antiperovskite Sm₃TlC, electrons by HSE06 => Seebeck coefficient at 900 K (doping 1e+18 per cm³) 22 μV/K, Seebeck coefficient at 900 K (doping 1e+19 per cm³) 20 μV/K, Seebeck coefficient at 900 K (doping 1e+20 per cm³) -5 μV/K, Seebeck coefficient at 900 K (doping 1e+21 per cm³) -96 μV/K
tetragonal lanthanum diselenide (LaSe₂) (P4/nmm, tetragonal), electrons by r2SCAN + spin-orbit coupling (remark: The undoped crystal's own electrons and holes change the coefficient by 10 μV/K or more up to 10²¹ per cm³ at 300 K, up to 10²¹ at 600 K and up to 10²¹ at 900 K, and the second set's often at heavier doping and lower temperature too. Those values, of which some even have their sign reversed, hang on the overlap, and on giving electrons and holes the same relaxation time. r2SCAN can close a real gap) => Seebeck coefficient at 900 K (doping 1e+18 per cm³) 2 μV/K, Seebeck coefficient at 900 K (doping 1e+19 per cm³) 2 μV/K
hexagonal calcium hexaluminate (CaAl₁₂O₁₉) (P6₃/mmc, hexagonal), electrons by HSE06 + spin-orbit coupling => Seebeck coefficient at 900 K (doping 1e+18 per cm³) -526 μV/K, Seebeck coefficient at 900 K (doping 1e+19 per cm³) -329 μV/K, Seebeck coefficient at 900 K (doping 1e+20 per cm³) -148 μV/K
CaBi2O6 (P-31m), holes by HSE06 + spin-orbit coupling (remark: The holes are so heavy that they may hop rather than move in bands, which the calculation assumes) => Seebeck coefficient at 900 K (doping 1e+18 per cm³) 921 μV/K, Seebeck coefficient at 900 K (doping 1e+19 per cm³) 723 μV/K, Seebeck coefficient at 900 K (doping 1e+20 per cm³) 524 μV/K, Seebeck coefficient at 900 K (doping 1e+21 per cm³) 328 μV/K
cubic HfRh₃B (Pm-3m, cubic), electrons by HSE06 + spin-orbit coupling => Seebeck coefficient at 900 K (doping 1e+18 per cm³) -35 μV/K, Seebeck coefficient at 900 K (doping 1e+19 per cm³) -44 μV/K
monoclinic Ag₄P₂S₇ (C2/c, monoclinic), electrons by r2SCAN + spin-orbit coupling => Seebeck coefficient at 900 K (doping 1e+21 per cm³) -112 μV/K
triclinic Sr₆Bi₂O₁₁ (P1, triclinic), electrons by r2SCAN + spin-orbit coupling => Seebeck coefficient at 900 K (doping 1e+18 per cm³) -575 μV/K, Seebeck coefficient at 900 K (doping 1e+19 per cm³) -378 μV/K, Seebeck coefficient at 900 K (doping 1e+20 per cm³) -191 μV/K, Seebeck coefficient at 900 K (doping 1e+21 per cm³) -43 μV/K
Sr5Nb4O15 (P-3c1), holes by HSE06 + spin-orbit coupling (remark: The holes are so heavy that they may hop rather than move in bands, which the calculation assumes) => Seebeck coefficient at 900 K (doping 1e+18 per cm³) 848 μV/K, Seebeck coefficient at 900 K (doping 1e+19 per cm³) 650 μV/K, Seebeck coefficient at 900 K (doping 1e+20 per cm³) 451 μV/K, Seebeck coefficient at 900 K (doping 1e+21 per cm³) 252 μV/K
rhombohedral SnSb₂Te₄ (R-3m, rhombohedral), electrons by r2SCAN + spin-orbit coupling (remark: The undoped crystal's own electrons and holes change the coefficient by 10 μV/K or more up to 10¹⁸ per cm³ at 300 K, up to 10¹⁹ at 600 K and up to 10²⁰ at 900 K, and the second set's often at heavier doping and lower temperature too. Those values, of which some even have their sign reversed, hang on the gap, and on giving electrons and holes the same relaxation time. r2SCAN usually makes a gap too narrow. HSE06 gives these bands a gap of 0.12 eV) => Seebeck coefficient at 900 K (doping 1e+18 per cm³) 74 μV/K, Seebeck coefficient at 900 K (doping 1e+19 per cm³) 27 μV/K, Seebeck coefficient at 900 K (doping 1e+20 per cm³) -179 μV/K, Seebeck coefficient at 900 K (doping 1e+21 per cm³) -142 μV/K
monoclinic Ge(SeO₃)₂ (P2₁/c, monoclinic), holes by HSE06 + spin-orbit coupling (remark: The holes are so heavy that they may hop rather than move in bands, which the calculation assumes) => Seebeck coefficient at 900 K (doping 1e+18 per cm³) 856 μV/K, Seebeck coefficient at 900 K (doping 1e+19 per cm³) 658 μV/K, Seebeck coefficient at 900 K (doping 1e+20 per cm³) 459 μV/K, Seebeck coefficient at 900 K (doping 1e+21 per cm³) 261 μV/K
Ca2Sc2Si2O (I4/mmm), holes by HSE06 + spin-orbit coupling => Seebeck coefficient at 900 K (doping 1e+18 per cm³) 17 μV/K, Seebeck coefficient at 900 K (doping 1e+19 per cm³) 19 μV/K, Seebeck coefficient at 900 K (doping 1e+20 per cm³) 40 μV/K, Seebeck coefficient at 900 K (doping 1e+21 per cm³) 54 μV/K
trigonal Bi₄GeSe₇ (P-3m1, trigonal), electrons by r2SCAN + spin-orbit coupling (remark: The undoped crystal's own electrons and holes change the coefficient by 10 μV/K or more up to 10¹⁸ per cm³ at 300 K, up to 10¹⁹ at 600 K and up to 10¹⁹ at 900 K, and the second set's often at heavier doping and lower temperature too. Those values hang on the gap, and on giving electrons and holes the same relaxation time. r2SCAN usually makes a gap too narrow. HSE06 gives these bands a gap of 0.23 eV) => Seebeck coefficient at 900 K (doping 1e+18 per cm³) -49 μV/K
LaPdP (P63/mmc), electrons by r2SCAN + spin-orbit coupling (remark: The undoped crystal's own electrons and holes change the coefficient by 10 μV/K or more up to 10²¹ per cm³ at 300 K, up to 10²¹ at 600 K and up to 10²¹ at 900 K, and the second set's often at heavier doping and lower temperature too. Those values hang on the overlap, and on giving electrons and holes the same relaxation time. r2SCAN can close a real gap. HSE06 gives these bands no gap) => Seebeck coefficient at 900 K (doping 1e+18 per cm³) -6 μV/K, Seebeck coefficient at 900 K (doping 1e+20 per cm³) -9 μV/K
orthorhombic LiLaGe₂ (Pnma, orthorhombic), electrons by r2SCAN + spin-orbit coupling (remark: The undoped crystal's own electrons and holes change the coefficient by 10 μV/K or more up to 10²¹ per cm³ at 300 K, up to 10²¹ at 600 K and up to 10²¹ at 900 K, and the second set's often at heavier doping and lower temperature too. Those values, of which some even have their sign reversed, hang on the overlap, and on giving electrons and holes the same relaxation time. r2SCAN can close a real gap. HSE06 gives these bands no gap) => Seebeck coefficient at 900 K (doping 1e+18 per cm³) -6 μV/K, Seebeck coefficient at 900 K (doping 1e+19 per cm³) -6 μV/K
orthorhombic TaNiTe₅ (Cmcm, orthorhombic), electrons by r2SCAN + spin-orbit coupling (remark: The undoped crystal's own electrons and holes change the coefficient by 10 μV/K or more up to 10²⁰ per cm³ at 300 K, up to 10²⁰ at 600 K and up to 10²¹ at 900 K, and the second set's often at heavier doping and lower temperature too. Those values hang on the overlap, and on giving electrons and holes the same relaxation time. r2SCAN can close a real gap. HSE06 gives these bands no gap) => Seebeck coefficient at 900 K (doping 1e+18 per cm³) -5 μV/K, Seebeck coefficient at 900 K (doping 1e+19 per cm³) -5 μV/K, Seebeck coefficient at 900 K (doping 1e+20 per cm³) -5 μV/K
monoclinic Ge₅Te₄Se (C2/m, monoclinic), electrons by HSE06 + spin-orbit coupling => Seebeck coefficient at 900 K (doping 1e+18 per cm³) 65 μV/K, Seebeck coefficient at 900 K (doping 1e+19 per cm³) -148 μV/K